Computed values

compound  system  theory  remark  result
non-crystalline SiO$_{2}$ with 4.1 surface OH groups per square nanometer  reaction O-H* + SiMe3(NEt2) → O-SiMe3* + HNEt2 (SiMe3(NEt2) = (diethylamino)trimethylsilane), lateral cell area: 1.45 nm²  r2SCAN+rVV10  this method missed its lab check on barriers; one patch of a glass that a learned potential made; the adsorbed and transition states count from slightly different forms of the surface; the reference surface relaxed to a lower form; the slab has a lower form  activation barrier (from the adsorbed state) 0.40 eV
unpassivated Al(111) surface  reaction Ru(dmbd)(CO)3 → Ru(dmbd)(CO)2* + CO* (dissociative adsorption; dmbd = 2,3-dimethylbutadiene), 1.10 nm² slab cell  RPBE//r2SCAN+rVV10  r2SCAN+rVV10 missed its lab check on barriers; a higher saddle may lie on the way  activation barrier (from the adsorbed state) 0.69 eV; transition-state energy (relative to the separated reactants) 1.51 eV; reverse barrier 0.41 eV; overall barrier (largest rise from any state to a later one) 1.51 eV
Cu$_{2}$O(100) with 5.6 bridging OH per 100 Å² (model for the native oxide on copper)  reaction O-H* + WF6 → O-WF5* + HF, lateral cell area: 1.43 nm²  optB88-vdW//r2SCAN+rVV10  r2SCAN+rVV10 missed its lab check on barriers  activation barrier (from the adsorbed state) 0.63 eV; transition-state energy (relative to the separated reactants) 0.00 eV
otherwise adsorbate-free Si$_{0.5}$Ge$_{0.5}$(001) 2×1 surface, epitaxially strained to Si (−2.0%)  reaction Cl* + H* → HCl(g) (recombinative desorption) at neighbouring atoms of two dimers in one row (Ge-Cl and Ge-H), 2.36 nm² slab cell  rev-vdW-DF2//r2SCAN+rVV10  r2SCAN+rVV10 missed its lab check on barriers; one random arrangement of the alloy; the saddle may be that of another motion  activation barrier 1.15 eV; reverse barrier (from the adsorbed products) 0.13 eV; overall barrier (largest rise from any state to a later one, desorption included) 1.43 eV
otherwise H-covered 4H-SiC(0001)  reaction H(g) + CH3* → CH4(g) (abstraction by a radical) at a surface Si atom, a neighbouring Si bears H, 0.98 nm² cell  r2SCAN+rVV10  this method missed its lab check on barriers  activation barrier (from the adsorbed state) 0.85 eV; transition-state energy (relative to the separated reactants) 0.82 eV; reverse barrier (from the adsorbed products) 1.85 eV
GaN(0001) surface with spectator H adatoms away from the reaction site  reaction CH3* + H* → CH4(g) (recombinative desorption) at two neighbouring top atoms (Ga-CH3 and Ga-H), 0.75 ML H coverage, 1.05 nm² surface cell  r2SCAN+rVV10  this method missed its lab check on barriers  activation barrier 2.54 eV; reverse barrier (from the adsorbed products) 0.50 eV
otherwise H-covered Si(110)  reaction I* + H* → HI(g) (recombinative desorption) at two top atoms that surface each other across a trough (Si-I and Si-H), 1.25 nm² cell  r2SCAN+rVV10  this method missed its lab check on barriers; no saddle was found  activation barrier 3.17 eV
clean Ge(001)-(2×1)  reaction GeH4(g) → GeH3* + H* (dissociative adsorption; GeH3 goes to the P atom and H to the Ge atom) at the two atoms of one dimer (bare Ge and bare P), 2.56 nm² slab cell  RPBE//r2SCAN+rVV10  r2SCAN+rVV10 missed its lab check on barriers  activation barrier (from the adsorbed state) 0.58 eV; transition-state energy (relative to the separated reactants) 0.59 eV; reverse barrier 1.36 eV